According to HSE06-D3(BJ)//r2SCAN+rVV10, the reaction Cl* + H* → HCl(g) (recombinative desorption) at neighbouring atoms of two dimers in one row (Si-Cl and Ge-H) on otherwise clean Si0.75Ge0.25(001)-2×1, strained to the lattice of Si (−1.0%) (2.36 nm² cell) (remark: not checked against measurements; one random arrangement of the alloy) has a reaction energy (to the separated products) of 2.10 eV.
According to RPBE//rev-vdW-DF2, cleavage of hydrogen from surface-bound CH₃CHCH₂, with CH₃CHCH and H both staying adsorbed, on CoSi₂(111) terminated by silicon (remark: not checked against measurements) has a reaction energy (each species adsorbed separately) of -0.30 eV.
At the RPBE//r2SCAN+rVV10 level, the etch step *NH + HBr(g) → Br (on 1 Si) + *NH-H (HBr splitting its H-Br bond; once the site has reacted with 1 HBr) on pristine (10-10) facet of β-phase Si₃N₄ (1.32 nm² supercell) (remark: not checked against measurements; other bonds change too) shows a reaction energy (from the separated reactants to the product) of -3.49 eV.
According to RPBE//rev-vdW-DF2, the step Ru(C₂H₅)F₄* + H* → RuF₄* + C₂H₆* on RuAl(100) with Al termination (remark: this method puts whole depositions too far uphill) has a reaction energy (each species adsorbed separately) of -0.38 eV.
According to HSE06-D3(BJ)//r2SCAN+rVV10, the reaction Si-H* + MoO2Br2 → Si-(MoO2Br2·H)* on dimerized Si(100)-(2×1) surface saturated with one H atom per dimer atom (1.18 nm² surface unit cell) (remark: not checked against measurements) has a reaction energy (from the separated reactants to the adsorbed products) of -0.94 eV.
At the RPBE//rev-vdW-DF2 level, cleavage of fluorine from surface-bound SiF₃, with SiF₂ and F both staying adsorbed, on NiSi₂(111) terminated by silicon (remark: not checked against measurements) shows a reaction energy (each species adsorbed separately) of 0.35 eV.
At the rev-vdW-DF2//r2SCAN+rVV10 level, the reaction MoO2Cl2 → MoO2Cl* + Cl* at a full inhibitor layer of trimethoxy(propyl)silane (bound by Si(nPr)(OMe)3 → SiC5H13O2* + CH2O* + ½ H2; 2.0 per nm²) on W (110), bare (1.48 nm² surface unit cell) (remark: not checked against measurements; the inhibitors move aside, over an unknown barrier) shows a reaction energy (from the separated reactants to the adsorbed products) of -1.93 eV.
At the HSE06-D3(BJ)//r2SCAN+rVV10 level, the reaction [C5H7O2]* + Ru(tmm)(CO)3 → [C5H7O2]Ru(tmm)(CO)2* + CO (Ru(tmm)(CO)3 = tricarbonyl(trimethylenemethane)ruthenium) at a full inhibitor layer of acetylacetone (enol) (bound by Hacac + OH* → C5H7O2* + H2O; 2.8 per nm²), less one molecule per cell, on Cu2O(100) with 5.6 bridging OH per nm² (a model of copper's native oxide) (1.43 nm² cell) (remark: not checked against measurements; the separated products may be too high) shows a reaction energy (from the separated reactants to the separated products) of 1.05 eV.
At the RPBE//rev-vdW-DF2 level, the dissociation of adsorbed SiCl₂ into adsorbed SiCl and Cl on Si-precovered Ru(0001) (15.7 Si atoms per nm²) (1.02 nm² surface supercell) (remark: not checked against measurements; the layer is metastable) shows a reaction energy (each species adsorbed separately) of -0.10 eV.
At the r2SCAN+rVV10//rev-vdW-DF2 level, the reaction CH3Cl* → CH3* + Cl* on Si-terminated MnP-type RhSi(011) (axes b < a < c) (remark: not checked against measurements) shows a reaction energy (each species adsorbed separately) of -2.14 eV.
According to rev-vdW-DF2 on r2SCAN+rVV10 geometries, the reaction Si-O + H2O → Si-OH + H-O of one molecule with one Si-O bond in borophosphosilicate glass with three B and two P to 14 Si (modelled as Si28B6P4O75) (at one 1.64 Å bond picked as typical, with the attacked Si bonded to 4 O, and the leaving O to 2 Si at an angle of 128° to the bond) (remark: the same calculation in r2SCAN+rVV10 missed its lab check on reaction energies; the glass is a bond-switching model) has a reaction energy (from the free gas and the empty glass, negative if favourable) of 0.13 eV.
At the r2SCAN+rVV10//rev-vdW-DF2 level, the reaction Pt(CH3)(Cp)* → Pt(Cp)* + CH3* on Si-terminated PtSi(011) (axes b < a < c) (remark: this method puts whole depositions too far uphill; the surface itself rearranges) shows a reaction energy (each species adsorbed separately) of -1.39 eV.
At the RPBE//r2SCAN+rVV10 level, the reaction Sb (adatom) + P (top layer) → Sb (top layer) + P (adatom) (an adatom's exchange into the top layer) on bare InP(110) (surface cell area 1.47 nm²) (remark: not checked against measurements) shows a reaction energy of 0.74 eV.
According to RPBE//rev-vdW-DF2, the reaction CHCCHCHCC* + O* → CCCHCHCC* + OH* on Mo(110) (remark: not checked against measurements) has a reaction energy (each species adsorbed separately) of 1.19 eV.
At the optB88-vdW//r2SCAN+rVV10 level, the reaction O-H* + HfCl4 → O-HfCl3* + HCl on hydroxylated m-ZrO₂(-111) surface (4.5 bridging OH/nm²) (1.33 nm² surface unit cell) (remark: not checked against measurements) shows a reaction energy (from the separated reactants to the adsorbed products) of -2.22 eV, a reaction energy (from the separated reactants to the separated products) of -1.66 eV and a desorption energy of the gaseous product of 0.56 eV.
At the r2SCAN+rVV10//rev-vdW-DF2 level, WO₂F₂(ads) → WO₂F(ads) + F(ads) on Si-terminated tetragonal WSi₂(112) (remark: this method puts whole depositions too far uphill) shows a reaction energy (each species adsorbed separately) of -0.99 eV.